trigonal La4Cd2As5 (P-3m1, trigonal); r2SCAN; magnetic moment 0.00 μB/atom
rhombohedral Na4Pb3O8 (R-3m, rhombohedral); r2SCAN; magnetic moment 0.00 μB/atom
rhombohedral Ca4MnO5 (R-3m, rhombohedral), transition: Néel; r²SCAN+U fit to orders, Monte Carlo; Néel temperature by the fit to orders 86 K
orthorhombic Li2ZnO2 (P222, orthorhombic); HSE06; calculated least direct gap 4.30 eV